Sn2InTe4 in P2/m / HSE / electronic density of states near the Fermi level (within about 0.2 eV) 0.311 states/eV per atom / Hill-averaged shear modulus GH 18.51 GPa / polycrystalline Young's modulus (Hill) 46.96 GPa / polycrystalline Poisson's ratio ν (Hill average) 0.269 / longitudinal acoustic velocity (polycrystalline average) 3.053 km/s / polycrystalline shear wave velocity 1.718 km/s
SnSe3 in P4/nmm / GGA-PBEsol (remark: doubtful) / electronic density of states near the Fermi level (within about 0.2 eV) 0.371 states/eV per atom